Computed values

At the optPBE-vdW level, iron incorporated on the silicon sublattice in CdI2-type silicon disulfide (1 in 9) shows a substitutional energy of 0.54 eV.